DFT results

cubic La₂O₃ [Ia-3], Nb substitutional on La (NbLa) (site 1 of 2), 1 in 16 by r2SCAN+D3(BJ) (remark: doubtful: the moment doesn't fit the electron count, so bands are partly filled on this k-mesh) => total spin magnetic moment of the cell 1.033 Bohr magnetons, largest on-site spin moment 0.531 Bohr magnetons